{"compound": "m-phase ZrO2 (P21/c) containing barium at 3.12% and molybdenum at 3.12% of all cations", "system": "cell and ions relaxed to zero stress, single Zr30BaMoO64 SQS cell", "method": "r2SCAN+rVV10", "Ba effective coordination number": 6.6, "average bond length of Ba [angstrom]": 2.485, "Zr effective coordination number": 6.7, "average bond length of Zr [angstrom]": 2.143, "Mo effective coordination number": 5.9, "average bond length of Mo [angstrom]": 1.960}
{"compound": "polar orthorhombic Hf0.5Zr0.5O2 (space group 29) with cation-site Ba at 3.12% and compensating O vacancies on 1.56% of the O sublattice", "system": "film constrained in plane to the (111) net of the polar phase, biaxially strained by -1%, own lowest-energy orientation, alloy modeled by one Zr16Hf15BaO63 SQS", "method": "r2SCAN+rVV10", "Ba effective coordination number": 7.0, "average bond length of Ba [angstrom]": 2.588, "Hf effective coordination number": 6.7, "average bond length of Hf [angstrom]": 2.122, "Zr effective coordination number": 6.6, "average bond length of Zr [angstrom]": 2.137}